| Crystal | Space group | Case | Functional | Remark | Result |
|---|---|---|---|---|---|
| diamond cubic Si | - | substitutional zinc impurity (Zn$_{Si}$), neutral defect with 2 unpaired electrons, concentration 1 × 10²⁰ cm⁻³ | r2SCAN + T-matrix and Boltzmann transport | this method missed its lab check; leaves out scattering by the defect's spin or reorientation; rough, as its electronic state depends on the k-points; sensitive to a small gap between the defect's levels | lattice thermal conductivity at 300 K (with only the defect's mass change) 112 W/(m K); lattice thermal conductivity at 300 K (with only the defect's force-constant change) 81.5 W/(m K) |
| Mo(110) clean surface | - | reaction C5H5* + H* → CpH (ligand's removal by adsorbed hydrogen; following CpH → C5H5* + H*), 1.12 nm² supercell | r2SCAN+rVV10 | - | Bader charge of the reacting H atom at the transition state -0.18 e |
| tausonite (O$_{3}$SrTi) | - | iron incorporated on the titanium sublattice (Fe$_{Ti}$) | DFT-HSE06 | - | distance from the Fe atom to its nearest neighbour, O (charge +2) 1.77 Å; displacement of the Fe atom from the lattice site (charge +2) 0.09 Å; distance from the Fe atom to its nearest neighbour, O (charge +1) 1.86 Å; displacement of the Fe atom from the lattice site (charge +1) 0.00 Å; distance from the Fe atom to its nearest neighbour, O (charge -1) 2.00 Å; displacement of the Fe atom from the lattice site (charge -1) 0.00 Å |
| amorphous In-Ga-Zn oxide (In:Ga:Zn = 1:4:1) | - | Ga atom (neighbours O at 1.91, 1.91, 1.94, 1.98 and 2.00 Å; nearest metal Ga at 2.91 Å; 4.72 Å from the defect) at an O vacancy (charge +1; the missing O was bonded to 3 Ga; nearest metals Ga at 1.8 Å, Ga at 2.0 Å, Ga at 2.2 Å, Ga at 3.1 Å and Zn at 3.1 Å) | HSE06 on r2SCAN geometries | a learned potential made the glass; it may ionize in a larger cell; this form is never the stable one in HSE06 | net s spin on the atom (in its PAW sphere) 0.008 electrons; net p spin on the atom (in its PAW sphere) 0.005 electrons; net d spin on the atom (in its PAW sphere) 0.001 electrons |
| decomposition of surface-bound BH$_{2}$I to surface-bound BHI and hydrogen adatom on Cu(111) | - | - | harmonic transition-state theory on rev-vdW-DF2 | this method missed its lab check on barriers; only an estimate, as no saddle converged; a reactant or product has no intact minimum | log10 of the backward rate constant in s⁻¹ (300 °C, per site at unit coverages) 5.8 |
| bare C54-TiSi2(001) | - | tricarbonyl(trimethylenemethane)ruthenium adsorbed on a full inhibitor layer of (dimethylamino)trimethylsilane (bound by SiMe3(NMe2) → SiC3H9* + C2H6N*; 1.3 per nm²), 1.57 nm² cell, gas at 10 Pa | transition-state theory on optB88-vdW//r2SCAN+rVV10 | not checked against measurements; the slab has a lower form; with estimated vibrations | log10 of the equilibrium fractional coverage by the intact molecule, ignoring reactions (250 °C) -7.9 |
| GaN (P63mc) at a doping level of 2.7×10²¹ cm⁻³ (6.25% substitution of Ga by Mg) | - | without spin-orbit coupling, periodic arrangement of neutral dopant atoms, undoped bulk r2SCAN cell dimensions | LAK on r2SCAN geometries | the same calculation in HSE06 missed its lab check; the mass is rough, as the band is strongly mixed | optical effective mass of the holes 1.88 m_e; unscreened plasma energy 1.42 eV |
| underdense amorphous InGaZnO$_{4}$ of density 5.53 g/cm³ | - | In atom (neighbours O at 2.06, 2.10, 2.13, 2.14 and 2.40 Å; nearest metal Ga at 3.22 Å), defect-free quenched configuration #6 | DFT-r2SCAN | not checked against measurements; a learned potential made the glass | initial-state In 1s binding-energy shift (relative to its element's mean in the defect-free film) 0.08 eV |
| gas-phase reaction Rh(allyl)(CO)2 + NH3 → Rh(NH2)(CO)2 + propene | - | - | transition-state theory on ωB97M(2)//PBE0-D3(BJ) | not checked against measurements; the saddle lies below the separated products; the barrier from the reactants' complex may be much higher | log10 of the rate per molecule in s⁻¹ under 100 Pa of the co-reactant (200 °C) -7.2; log10 of the rate per molecule in s⁻¹ under 100 Pa of the co-reactant (300 °C) -5.5; log10 of the rate per molecule in s⁻¹ under 100 Pa of the co-reactant (400 °C) -4.3 |
| W2N | I41/amd | randomly placed W vacancies, 12.0 per 100 lattice sites, or 18% of the W sites | DFT-PBEsol | - | root-mean-square displacement of the atoms from their lattice sites 0.16 Å; largest principal strain against the perfect crystal at equal volume (in any cell, uncertain by up to 2 points) 1.7 % |
| vacancy-compensated La-doped Pca2₁ Hf$_{0.5}$Zr$_{0.5}$O$_{2}$, La on 6.25% of cation sites and vacancies on 1.56% of O sites | - | epitaxially strained to the (001) plane of the polar phase at +3% biaxial strain, in its own lowest-energy orientation, single Hf$_{15}$Zr$_{15}$La$_{2}$O$_{63}$ SQS | HSE06 on r2SCAN+rVV10 geometries | not checked against measurements | highest filled level relative to the polar Pca21 film's (aligned at the anions) -0.03 eV; lowest empty level relative to the polar Pca21 film's (aligned at the anions) 0.11 eV |
| quartz (O$_{2}$Si) | P3$_{2}$21, trigonal | interstitial iron atom (Fe$_{i}$), N↑ − N↓ equivalent to 3 μB at q = -1 and 2 μB at q = -2, higher-lying local minimum at q = -1 | DFT-HSE06 | - | mass-weighted displacement ΔQ between the charge states (-1/-2) 5.01 amu^½ Å; largest displacement of an atom between the charge states (-1/-2) 0.50 Å |
| silicon (001)-2x1 passivated with chlorine except at the sites involved | - | reaction CH3* + H* → CH4(g) (recombinative desorption) at the two atoms of one dimer (Ge-CH3 and Ge-H), cell area 2.36 nm² | r2SCAN+rVV10 | its k-points omit Γ, so the gap may be too wide | lowest unoccupied level of the slab (after the step, with any gaseous product gone, relative to vacuum) -4.98 eV |
| a-Si$_{3}$N$_{4}$ with 4.3 NH$_{2}$/nm² and 4.3 NH/nm² | - | tetraisopropoxohafnium adsorbed on a full inhibitor layer of acetylacetone (enol) (bound by Hacac + NH2* → C5H7O2* + NH3; 3.4 per nm²), surface cell area 1.16 nm² | r2SCAN+rVV10 | not checked against measurements; crowded by its periodic images; one patch of a glass that a learned potential made; the slab has a lower form | molecular adsorption energy (negative if bound) -1.42 eV |
| Sc-doped polar orthorhombic (Pca2_1) ZrO$_{2}$ with Sc on 6.25% of cation sites, compensating vacancies on 1.56% and uncompensated vacancies on 1.56% of the O sites | - | relaxed lattice parameters and positions (zero stress), one Zr$_{30}$Sc$_{2}$O$_{62}$ SQS, no configurational averaging | r2SCAN+rVV10 | - | effective coordination number of Sc 6.2; mean bond length of Sc 2.137 Å; effective coordination number of Zr 6.6; mean bond length of Zr 2.142 Å; effective coordination number of O 3.4; mean bond length of O 2.141 Å |
| the reaction (Cp)* + O* → cyclo[CCHCHCHCH]* + OH* on Ru(0001) | - | - | harmonic transition-state theory on RPBE//rev-vdW-DF2 | - | log10 of the forward rate constant in s⁻¹ (200 °C, per site at unit coverages) -5.1; log10 of the forward rate constant in s⁻¹ (300 °C, per site at unit coverages) -1.9; log10 of the forward rate constant in s⁻¹ (400 °C, per site at unit coverages) 0.3; log10 of the backward rate constant in s⁻¹ (300 °C, per site at unit coverages) 7.0 |
| NbAl3 | I4/mmm | (112) surface, axes: 3.8 × 3.8 × 8.6 Å | RPBE//rev-vdW-DF2 | not checked against measurements | work function 4.17 eV |
| initially bare TiN(100) after substitution of 1.4 N per nm², each by 3 F | - | reaction N(surface) + 3/2 F2(g) → 3 F(surface) + 1/2 N2(g), 0.71 nm² supercell | RPBE//r2SCAN+rVV10 | not checked against measurements | mean reaction energy (from zero up to this coverage) -9.97 eV |
| amorphous oxide with a metal composition of In:Ga:Zn = 5:1:6 | - | O atom (neighbours Ga at 1.84 Å (which has 4 O), In at 2.21 Å (6 O), In at 2.36 Å (5 O)), defect-free quenched configuration #3 | LAK ΔSCF on r2SCAN geometries | not checked against measurements; a learned potential made the glass | core-level O 1s binding-energy shift (relative to its element's mean in the defect-free film) -0.01 eV |
| gas-phase dissociative ionization e⁻ + cyclohexanone → C6H9O (SMILES O=C1[CH]CCCC1) + H⁺ + 2 e⁻ | - | - | B2GP-PLYP-D3(BJ)//ωB97X-D3(BJ) | this method's mean absolute error is over its lab check's limit | thermochemical threshold energy at 0 K 17.39 eV |
| the reaction Si2* → 2 Si* on Si-terminated Mo3Si(110) | - | - | r2SCAN+rVV10//rev-vdW-DF2 | the same calculation in rev-vdW-DF2 missed its lab check | activation barrier from the adsorbed reactant 0.52 eV |
| amorphous In-Ga-Zn oxide (In:Ga:Zn = 4:1:1) | - | O atom (bonded to 3 In and 1 Zn at 2.05 to 2.24 Å), defect-free, quenched sample 2 | r2SCAN with semicore states | such values missed their lab check; a learned potential made the glass | quadrupole coupling C_Q of ¹⁷O 1.79 MHz |
| decomposition of adsorbed Ru(cyclo[CH$_{2}$CHCHCHCHCH]) to an adsorbed ruthenium atom and adsorbed cyclo[CH$_{2}$CHCHCHCHCH] on the aluminum-terminated (100) surface of RuAl | - | - | r2SCAN+rVV10//rev-vdW-DF2 | the same calculation in rev-vdW-DF2 missed its lab check; DFT didn't follow the whole path | activation barrier from the adsorbed reactant 2.57 eV |
| the reaction Si2H6* + F* → SiH3SiH2* + HF* on Ir(111) precovered with 7.8 F per nm² | - | 1.03 nm² cell | harmonic transition-state theory on RPBE//rev-vdW-DF2 | an adsorbed state may be short-lived; only a state on top of the layer, and a chemisorbed one may have been missed; it may split as it lands; only an estimate, as no saddle converged; may be too fast, as any rise to the separated fragments isn't counted; a reactant or product has no intact minimum | log10 of the forward rate constant in s⁻¹ (200 °C, per site at unit coverages) 11.3; log10 of the forward rate constant in s⁻¹ (300 °C, per site at unit coverages) 11.3; log10 of the forward rate constant in s⁻¹ (400 °C, per site at unit coverages) 11.3 |
| CoI$_{2}$ adsorbed on the Al/Co-terminated CoAl(110) surface | - | - | RPBE//rev-vdW-DF2 | the same calculation in rev-vdW-DF2 missed its lab check | adsorption energy (negative if bound) -2.59 eV; formation energy (against Co(s), HI(g) and H2(g)) -2.10 eV |
| amorphous oxide with a metal composition of In:Ga:Zn = 2:1:1 | - | In atom (bonded to 6 O; 3.86 Å from the defect) at an O vacancy holding two H (charge +2; as one H on metal and a hydroxyl; the missing O was bonded to 1 In, 1 Ga and 1 Zn; nearest metals Ga at 1.8 Å, Zn at 2.1 Å, In at 2.1 Å, Ga at 3.0 Å and Zn at 3.6 Å) | HSE06 on r2SCAN geometries | such values missed their lab check, which had only other elements; a learned potential made the glass; includes a lasting rearrangement of the glass | quadrupole coupling C_Q of ¹¹⁵In 235 MHz |
| wurtzite GaN co-doped with Mg (4.17% of cation sites) and Si (4.17% of cation sites) | - | relaxed lattice parameters and positions (zero stress), one Ga$_{44}$Mg$_{2}$Si$_{2}$N$_{48}$ SQS, no configurational averaging | r2SCAN+rVV10 | not checked against measurements | static permittivity perpendicular to c (at fixed strain) 9.50; static permittivity along c (at fixed strain) 10.47 |
| a free-standing (110) film of 8 cation layers cut from cubic (Fm-3m) HfO2 | - | with 2 H2O taken up on each face per 36 Å² cell | r2SCAN+rVV10 | not checked against measurements; the film left that phase as it relaxed, and what it became depends on the search | mean bond length of O bound to 3 cations (at the surface) 2.08 Å; mean Bader charge of O bound to 3 cations (at the surface) -1.30 e; mean bond length of OH bound to 1 cation (at the surface) 2.08 Å; mean Bader charge of OH bound to 1 cation (at the surface) -0.70 e; mean bond length of OH bound to 2 cations (at the surface) 2.23 Å; mean Bader charge of OH bound to 2 cations (at the surface) -0.71 e |
| amorphous oxide of In and Ga in the atomic ratio 1:1 | - | Ga atom (bonded to 4 O; 3.70 Å from the defect) at interstitial H (charge -1; as H on metal; nearest metals Ga at 1.6 Å, Ga at 2.0 Å, Ga at 2.8 Å, In at 3.2 Å and In at 3.2 Å) | DFT-r2SCAN | not checked against measurements; a learned potential made the glass; usually not the lowest form at this charge; without the cell's charged background, about 0.2 eV higher per unit of positive charge; with the core hole its sign may differ | initial-state Ga 1s binding-energy shift (relative to its element's mean in the defect-free film) -0.13 eV; initial-state Ga 1s binding-energy shift (relative to the same atom without the defect) -0.07 eV |
| the aqueous equilibrium [Co(C2H3O2)(H2O)5]⁺ + C2H3O2⁻ ⇌ [Co(C2H3O2)2(H2O)4] + H2O | - | ligand, in any protonation state: acetate | ωB97M-V/C-PCM//B3LYP-D4 with no outer waters | the same calculation in ωB97M-V/SMD missed its lab check | log10 of the binding constant at 25 °C 9.0 |
| Si-Si bond cleavage in Si(SiH$_{3}$)$_{2}$F-SiH$_{3}$ (a cluster model of silicon) by HF$_{2}$⁻ in aqueous solution | - | explicit solvation by 3 further H2O, 1 mol dm⁻³ etchant, by an associative mechanism | r2SCAN-D4/SMD//B3LYP-D4 | this method missed its lab check; no saddle was found, so a constrained structure stands in for it | Gibbs energy of the first transition state relative to the separated reactants (Si-F forms, 25 °C) 38.5 kJ/mol |
| In atom adsorbed on free-standing defective graphene with a tetravacancy, one C and its first-neighbour shell being absent | - | - | RPBE on r2SCAN+rVV10 geometries | the same calculation in r2SCAN+rVV10 missed its lab check | binding energy (at its deepest site, against the free atom, positive if bound) 1.81 eV; energy relative to an adatom on the pristine sheet (at its deepest site) -1.44 eV |